Formula  Symmetry  Case  Method  Remark  a_iso(¹¹⁹Sn) [MHz]  Anisotropic ¹¹⁹Sn hyperfine coupling constant b (A∥ = a + 2b) [MHz]
rutile SnO2  P42/mnm  Ir on Sn's site, charge +2, spin 1/2, about D2h symmetry, nucleus: Sn with 6 O at 2.05 to 2.08 Å, 5.87 Å from the atom with the most spin, mean of 4 alike  PBEsol on HSE06 geometries  the isotropic part lacks core polarization  1.26  -1.09